Relaxed structures from a DFT study of the reaction Si2Cl6* → SiCl2SiCl3* + Cl* on Ni-terminated δ-Ni2Si(100) (axes b < a < c) precovered with 3.8 CO per nm²

They can include metastable forms and reference structures, such as a clean host or a free molecule. Learned potentials proposed many of the starting structures, and made any amorphous part.

A slab (C4Ni48O4Si24), relaxed in rev-vdW-DF2 with the first 32 atoms held:
80
Lattice="10.2355 0 0 -0.551 10.2207 0 0 0 25" pbc="T T F"
Ni 0.311 1.679 6
Ni 7.85 4.234 6
Ni 5.154 6.789 6
Ni 2.457 9.344 6
Ni 4.737 0.949 6.646
Ni 2.041 3.504 6.646
Ni 9.58 6.059 6.646
Ni 6.883 8.614 6.646
Si 9.008 0.055 6.872
Si 6.311 2.61 6.872
Si 3.615 5.165 6.872
Si 0.918 7.72 6.872
Si 2.542 1.332 7.232
Si -0.155 3.887 7.232
Si 7.384 6.443 7.232
Si 4.687 8.998 7.232
Ni 8.507 2.226 7.459
Ni 5.81 4.782 7.459
Ni 3.114 7.337 7.459
Ni 0.417 9.892 7.459
Ni 6.777 0.401 8.104
Ni 4.081 2.956 8.104
Ni 1.384 5.511 8.104
Ni 8.923 8.067 8.104
Ni 0.762 2.154 8.508
Ni 8.3 4.709 8.508
Ni 5.604 7.264 8.508
Ni 2.907 9.819 8.508
Ni 9.268 0.329 9.154
Ni 6.571 2.884 9.154
Ni 3.874 5.439 9.154
Ni 1.178 7.994 9.154
Si 4.995 1.236 9.322
Si 2.301 3.778 9.347
Si 9.852 6.332 9.322
Si 7.149 8.895 9.299
Si 8.747 2.47 9.739
Si 0.648 10.145 9.739
Si 6.048 5.024 9.793
Si 3.343 7.586 9.793
Ni 2.765 1.576 9.919
Ni 0.077 4.123 9.919
Ni 7.641 6.708 9.896
Ni 4.939 9.268 9.897
Ni 4.473 3.411 10.525
Ni 1.817 5.927 10.525
Ni 7.242 0.936 10.685
Ni 9.432 8.559 10.683
Ni 0.247 1.609 11.07
Ni 7.873 4.156 11.077
Ni 5.19 6.828 11.052
Ni 2.381 9.363 11.075
Ni 4.697 0.896 11.53
Ni 9.528 6.015 11.529
Ni 6.862 8.592 11.502
Ni 1.974 3.434 11.572
Si 2.504 1.291 12.226
Si 6.226 2.527 12.204
Si -0.194 3.848 12.226
Ni 5.751 4.739 12.223
Si 7.339 6.383 12.183
Ni 3.075 7.275 12.222
Si 0.84 7.63 12.2
Si 4.631 8.95 12.183
Si 8.374 10.187 12.15
Si 3.509 5.054 12.282
Ni 8.492 2.186 12.627
Ni 0.38 9.872 12.625
Ni 4.031 2.88 12.871
Ni 1.311 5.458 12.87
Ni 6.678 0.294 13.013
Ni 8.822 7.961 13.012
C 8.715 2.358 14.373
C 0.57 10.075 14.372
C 6.522 0.021 14.756
C 8.56 7.789 14.755
O 8.863 2.445 15.511
O 0.677 10.201 15.511
O 8.379 7.665 15.884
O 5.858 10.052 15.885
